Simulation summary

rev-vdW-DF2 gives CHCHCHCHCH(ads) on CoSi2(110) with Co/Si termination a net Bader charge of the adsorbate of -1.68 e, a ΔΦ (after minus before adsorption) at one adsorbate per 1.21 nm² of -0.36 eV and a highest unscaled harmonic adsorbate frequency ω_max of 3051 1/cm. DD-r²SCAN gives the S(N)–Sn(Ga) pair in hexagonal GaN (total spin moment of 0 μB in the +2 charge state and 1 μB in the +1 charge state, with a metastable structure in the +2 charge state) (remark: the pair isn't bound at some charges) a (2+/1+) CTL above the VBM of 3.20 eV and a (2+/1+) CTL below the CBM of 0.50 eV. LDA on r²SCAN+rVV10 geometries gives a free-standing (010) film of 6 cation layers cut from polar orthorhombic (Pca21) Hf0.5Zr0.5O2 (polar axis c, Hf and Zr in alternate planes, 2×1 cell, bare, doped with 1 Sr for Hf and 1 O vacancy per 53 Å² cell, dopants in the second cation layer) (remark: the same calculation in r2SCAN+rVV10 missed its lab check; includes a lasting rearrangement of the host with the dopants in the middle; includes a rearrangement of a face with the dopants in the middle) an energy of segregation from the centre of the film (negative if favourable) of 0.282 eV per Sr. DFT-r2SCAN gives an O atom (bonded to 1 In and 3 Zn; 2.92 Å from the defect) at two interstitial H from a split H2 (charge 0; as one H on metal and a hydroxyl; the metals nearest to either H are Zn at 1.6 Å, Zn at 2.3 Å, Zn at 2.4 Å, Zn at 2.4 Å and Zn at 2.6 Å) in amorphous In-Zn mixed oxide with a molar In-to-Zn ratio of 1:3 (remark: not checked against measurements; a learned potential made the glass; with the core hole its sign may differ) an initial-state O 1s core-level shift (CLS) from the mean O binding energy in the defect-free film of 0.84 eV and an O 1s binding energy shift without final-state effects, relative to the same atom in the absence of the defect of -0.08 eV. DFT-r2SCAN predicts that an O atom (bonded to 3 Ga; 3.95 Å from the defect) at interstitial H (charge +1; as a hydroxyl; nearest metals Ga at 2.4 Å, Zn at 2.5 Å, Ga at 3.0 Å, Ga at 3.1 Å and Ga at 3.2 Å) in amorphous Ga-Zn mixed oxide with a molar Ga-to-Zn ratio of 5:1 (remark: such values missed their lab check; a learned potential made the glass) has a ¹⁷O QCC (C_Q) of 5.33 MHz and a η (EFG) of 0.33. DFT-HSE06 predicts that C on O's site next to interstitial Cu in alpha-quartz SiO2 in P3221 (net spin 0 μB at charge +3 and 1 μB at charge +2, in a metastable form at charge +2) (remark: the same atoms are lower as another defect; a lower electronic state was found; the pair isn't bound at some charges; an unsure charge correction; such values missed their lab check) has a Franck–Condon relaxation energy in charge state +3 after a vertical transition from charge state +2 of 1.56 eV and a Franck–Condon relaxation energy in charge state +2 after a vertical transition from charge state +3 of 1.61 eV. optB88-vdW//rev-vdW-DF2 predicts that the reaction SiH4* → SiH3* + H* on Si-terminated MnP-type RhSi(011) (axes b < a < c) precovered with 4.4 PF3 per nm² (lateral cell area: 1.58 nm²) (remark: the same calculation in rev-vdW-DF2 missed its lab check on clean surfaces' barriers; any barrier to entering the layer is left out; no saddle was found on the path) has a maximum energy along the proposed reaction path, relative to the gas-phase reactant of -0.26 eV. RPBE//rev-vdW-DF2 predicts that the elementary step *HF → *F + *H on Pt(111) has an activation energy from the adsorbed reactant of 1.02 eV and a saddle-point energy with respect to the gaseous reactant of 0.99 eV. DFT-r2SCAN predicts that the Ti(Si)–V(N) pair in β-Si3N4 in P6_3/m, #176 (charge state +3, at the N site with 3 Si neighbors at 1.73 Å) has a Si Bader charge averaged over 2 atoms located 3.5 Å from the center of the defect of 2.96 e, a Bader effective charge of an individual N atom at a distance of 3.6 Å from the defect center of -2.30 e, a N Bader charge averaged over 2 atoms located 4.1 Å from the center of the defect of -2.30 e and a Bader effective charge of an individual N atom at a distance of 4.3 Å from the defect center of -2.29 e. r²SCAN+rVV10 on r²SCAN geometries predicts that one impact of a neutral 25 eV He atom on bare W(100) (incident along the normal, on a line that passes 1.86 Å from W at the top and 1.91 Å from W at the top, slab at 0 K) (remark: not checked against measurements; one trajectory, not a mean) has a ΔE_lasting = E(relaxed slab with He) + E(whatever left it, at rest) − E(untouched slab) − E(free He) of 6.18 eV. r²SCAN+rVV10 gives the ligand transfer F* + SiCl3(CH3) → Cl* + SiFCl2(CH3), which hands Cl to a top Hf atom (originally bonded to 5 F and 1 O) on non-crystalline HfO2 with 6.7 F atoms per square nanometre (A = 1.19 nm² per surface cell) (remark: not checked against measurements; one patch of a glass that a learned potential made; the surface is metastable, as it has a lower form) an adsorption energy of the reactant in the initial state, negative when bound of -0.78 eV, an energy of reaction between the separated reactants and the separated products of -0.27 eV, a reaction energy to the adsorbed products, referenced to the separated reactants, excluding desorption of -0.76 eV and an energy change on desorption of the gaseous product of 0.48 eV. LAK on r²SCAN geometries gives an O atom (bonded to 1 In and 2 Ga; 2.03 Å from the defect) at interstitial H (charge -1; as a hydroxyl; nearest metals In at 2.6 Å, Ga at 2.8 Å, In at 2.9 Å, Ga at 3.0 Å and In at 3.1 Å) in amorphous In-Ga-Zn oxide (In:Ga:Zn = 2:3:1) (remark: such values missed their lab check; a learned potential made the glass; metals trap two of the electrons, and in HSE06 such forms are almost never as stable as charge +1; includes a lasting rearrangement of the glass) a ¹⁷O QCC (C_Q) of 4.28 MHz. transition-state theory with Eckart tunneling on ωB97M-V//ωB97X-D3(BJ) gives the exchange reaction Si(CH3)(OCH3)3(g) + Al(CH3)3(g) → Si(CH3)2(OCH3)2(g) + Al(CH3O)(CH3)2(g) (remark: not checked against measurements) a log10(k_∞/k_coll) at 100 °C of -12.2, a log10(k_∞/k_coll) at 200 °C of -11.2, a log10(k_∞/k_coll) at 300 °C of -10.5 and a log10(k_∞/k_coll) at 400 °C of -9.9. PBEsol on r²SCAN geometries predicts that rhenium diffusing by the vacancy mechanism in NbSi2 in P6_222, #180 (Nb-site substitutional–vacancy pair, vacancy also on the Nb site) (remark: the same calculation in r2SCAN missed its lab check) has an extrinsic diffusion activation energy (fixed vacancy concentration) of 4.96 eV. DFT-PBEsol predicts that a single W adatom on two layers of pseudomorphic Ti on Ta(110) (remark: not checked against measurements; a lower route may have been missed; the added element's arrangement is assumed) has an adatom–surface atom exchange barrier, E_ex of 0.689 eV. RPBE//r²SCAN+rVV10 predicts that the reaction 1/2 S2(g) → S(surface) on clean Al(100) surface after uptake of 0.8 S atoms/nm² (A = 1.27 nm² per surface cell) (remark: r2SCAN+rVV10 missed its lab check) has an average reaction energy from zero to this coverage of -2.06 eV. HSE06 ΔSCF gives an In atom (bonded to 5 O at 2.03 to 2.26 Å; 3.2 Å from the defect's centre; 0.2 Å into the amorphous InGaZnO4 from the interface) at an O vacancy (charge +2; 1.9 Å into the amorphous HfO2 from the interface) in a stack of amorphous InGaZnO4 with an amorphous HfO2 overlayer (remark: atoms' shifts narrowly missed their lab check; one small model of the interface; includes a wider rearrangement of the stack; atoms move off their sites; the defect has rebonded away from its first site) an E_B(In 3d, with defect) − E_B(In 3d, same atom without defect) of 0.13 eV. HSE06 on r²SCAN geometries gives silver interstitial at the extrinsic Frank partial in Si in Fd-3m, #227 (Burgers vector 1/3⟨111⟩, line along ⟨110⟩, fault plane (111), core structure: 5/7 ring, with every atom fourfold, one defect per 15.4 Å of line) (remark: the same calculation in r2SCAN missed its lab check) an E_b to the dislocation (E_b > 0 attractive), E_F − E_VBM = 0.19 eV of 0.94 eV and an E_b to the dislocation (E_b > 0 attractive), E_F − E_VBM = 0.8 eV of 1.17 eV. HSE06 ΔSCF on r²SCAN geometries gives the Li(Mg)–Sc(Mg) pair in rock salt MgO (charge 0, atom: O with 1 Sc at 2.06 Å, 4 Mg at 2.07 to 2.12 Å and 1 Li at 2.24 Å, 2.1 Å from the defect) (remark: such values missed their lab check) an O 1s BE shift vs. pristine crystal of 0.01 eV. RPBE on rescaled rev-vdW-DF2 geometries gives an interstitial N atom in the subsurface layers of the Co/Si-terminated CoSi(100) slab (N: 1.3 at./nm², strongest-binding site ≤ 2.15 Å deep) (remark: the same calculation in rev-vdW-DF2 missed its lab check on pure metals; the clean slab may be magnetic) a N absorption energy E_abs referenced to gas-phase NH3 − 3/2 H2 (negative values are exothermic) of 2.87 eV. DFT-PBEsol gives Ru substituting for Sc at the coincidence interface of Al3Sc(111) with Ta-terminated WC-type TaN(0001) (areal solute density 1/0.87 nm⁻², commensurate 1:4 surface cells, θ = 0°, ε(TaN) = -1.6%, -1.6%) (remark: the same calculation in r2SCAN missed its lab check; an idealized interface, with no sites tried inside the TaN; the conductor would break within itself first) a Rice-Wang change in cleavage work per impurity atom (negative when embrittling), impurity left on the Al3Sc side of the cleaved interface of -0.19 eV. DFT-r2SCAN gives silicon diffusing by the vacancy mechanism in AuAl2 in Fm-3m, #225 (Al-site substitutional–vacancy pair, vacancy also on the Al site) (remark: not checked against measurements) a binding energy of the solute–vacancy pair (positive values mean binding) of 0.20 eV. HISS predicts that F interstitial near the amorphous HfO2/amorphous In3GaZn2O8 interface (distance to interface 2 = 0.6 Å, in a-HfO2, CN(Hf) = 1 at q = +1, CN(Hf) = 2 at q = -1) (remark: one site in one model; includes a wider rearrangement of the stack; involves a charge at which the stack's own anions bond to each other; not converged with the cell's size; the same calculation in HSE06 missed its lab check) has a thermodynamic charge-state transition energy (+1/-1) measured from the valence band top of amorphous In3GaZn2O8 of 1.81 eV. PW6B95-D3(BJ)//ωB97X-D3(BJ) gives the protonolysis channel of the gas-phase IrCl3 + HN(CH3)2 reaction leading to Ir(N(CH3)2)Cl2 + HCl (remark: the same calculation in ωB97M-V missed its lab check on activation energies; strong spin-orbit coupling is left out) a H(TS) − H(separated reactants) at 298 K on the triplet (S = 1) surface of -22.6 kJ mol⁻¹. harmonic transition-state theory on r²SCAN+rVV10//rev-vdW-DF2 gives the reaction NiCl2* → NiCl* + Cl* on Ni-terminated δ-Ni2Si(100) (axes b < a < c) precovered with 11.5 H per nm² (1.05 nm² cell) (remark: the same calculation in rev-vdW-DF2 missed its lab check on clean surfaces' barriers; the layer rearranges into a higher form than its reference, and a lower one may exist) a log10(k_rev/s⁻¹) at 300 °C, per site at unit coverages of 4.1. RPBE//r²SCAN+rVV10 predicts that the clean Cu(100) surface after uptake of 23.7 F atoms/nm² (A = 1.01 nm² per surface cell) (remark: a rebuilt layer, which a real surface needn't reach; r2SCAN+rVV10 missed its lab check on level shifts) has a work function (WF) of 6.35 eV and a ΔΦ relative to the unmodified surface of 2.01 eV. PBEsol on r²SCAN+rVV10 geometries gives a freestanding (001)-oriented Hf0.5Zr0.5O2 thin film 6 cation layers thick, cut from the ferroelectric orthorhombic Pca2_1 phase (polar axis c, Hf and Zr in alternate planes, 1×2 cell, with 2 × (OH⁻ added on the positive face and H⁺ added on the negative face), doped with 1 Ce for Hf per 53 Å² cell, dopants in the outermost cation layer at the polarization's positive face) (remark: the same calculation in r2SCAN+rVV10 missed its lab check) a Ce segregation energy from the middle of the slab, negative values favourable of -0.684 eV per Ce. DFT-HSE06 predicts that B on Si's site with added H near the interface of nitrided SiO2 on 4H-SiC(11-20) (interface 1, depth 1.9 Å on the 4H-SiC side) (remark: one site in one model) has a total spin magnetic moment (q = -1) of 1 Bohr magnetons and a maximum on-site spin moment from Hirshfeld partitioning, on B, charge state -1 of 0.25 Bohr magnetons. PBEsol on HSE06 geometries gives the S(O)–S(O) pair in zincite (ZnO) (charge +1, spin 1/2, about Cs symmetry, nucleus: Zn with 2 O at 1.89 Å and 2 S at 2.27 Å, 2.27 Å from the atom with the most spin) (remark: this charge is never the stable one) a site spin magnetisation (Voronoi-cell integration) of 0.027 electrons. r²SCAN-D4//ωB97X-D3(BJ) predicts that the gas-phase protolysis Ti(N(CH3)2)3Cp + HI → Ti(N(CH3)2)3I + CpH (remark: the same calculation in ωB97M-V missed its lab check on transition metals' reaction enthalpies) has a ΔH_r(T = 298 K) of -52.9 kJ mol⁻¹. DFT-HSE06 predicts that Ru migration by the interstitial mechanism in rhombohedral LaAlO3 in R-3c (path: the lowest for long-range travel, charge +1) (remark: an unconfirmed saddle; not checked against measurements) has a migration energy of 2.50 eV. DD-r²SCAN predicts that N(O) in bixbyite In2O3 (μ_tot(q = +5) = 0 μB, μ_tot(q = +4) = 1 μB) (remark: it has rearranged away from the named sites; an unsure charge correction; the same atoms are lower as another defect; such values missed their lab check) has an emission bandwidth at 0 K for electron capture by a center of charge +5 of 0.53 eV.